Calculated properties

According to rev-vdW-DF2, Hf(HCl)NCl₂(a) → HfNCl₂(a) + HCl(a), HfN(100), Hf/N termination (remark: freeing the products takes more than this barrier; a reactant or product has no intact minimum) has a Hf–Cl distance in the transition state, breaking bond of 3.83 Å, an abs(ν_imag) at the TS, rigid slab of 46 cm^-1, a net atomic Bader charges summed over the adsorbate in the transition state of -0.98 e and a ZPE difference between transition state and initial state of 0.00 eV.
According to rev-vdW-DF2, HfCl₄* → HfCl₃* + Cl* on Si-terminated HfSi(210) (b < c < a) has a Hf–Cl distance in the transition state, breaking bond of 3.12 Å, an abs(ν_imag) at the TS, rigid slab of 58 cm^-1, a net atomic Bader charges summed over the adsorbate in the transition state of -0.89 e and a ZPE difference between transition state and initial state of -0.02 eV.